Computed values

Within PET-MAD-S 1.6 (machine-learned potential), Hf2Nb2VC5 [R3m] is found to have a bulk modulus K of 246 GPa.